Al1 Pt1 (space group P2₁3) by RPBE on rescaled r2SCAN geometries (remark: not checked against measurements) => area-normalized bulk ballistic conductance G_bal/A along [12̄1] at room temperature 0.231 ×10¹⁵ S/m²
Os (space group P63/mmc) by r2SCAN (remark: not checked against measurements) => area-normalized bulk ballistic conductance G_bal/A along [11̄00] at room temperature 1.12 ×10¹⁵ S/m²
Ni2 Si1 (space group Pnma) by PBEsol on rescaled r2SCAN geometries (remark: not checked against measurements) => area-normalized bulk ballistic conductance G_bal/A along [100] at room temperature 0.686 ×10¹⁵ S/m²
WC (space group P-6m2) by r2SCAN (remark: not checked against measurements) => area-normalized bulk ballistic conductance G_bal/A along [12̄10] at room temperature 0.264 ×10¹⁵ S/m²